Simulation summary

* In$_2$Te [P-3m1, #164], interstitial Se atom (Se$_\text{i}$): r²SCAN+rVV10 (remark: with the framework broken) binding energy for single-Se insertion -0.17 eV
* Tc$_3$Mn$_4$Ga$_2$ [P-1, #2]: r²SCAN enthalpy of formation -0.15 eV/atom